DFT results

Q: What does ωB97M-V/SMD//B3LYP-D4 with no outer waters give for [Cu(C6H4O2)2]³⁻ in aqueous solution (roughly seesaw, singlet, ligand bound by 4 phenolic O; ligand, in any protonation state: catecholate)?
A: The lowest Wiberg bond order from Cu to the ligand's phenolic O is 0.06 and the highest Wiberg bond order from Cu to the ligand's phenolic O is 0.21.